We ran PBE0@PBE on GeSiC2 (R3m) (-0.5% biaxial strain in the (11-20) plane) and found that its calculated smallest direct gap is 4.296 eV.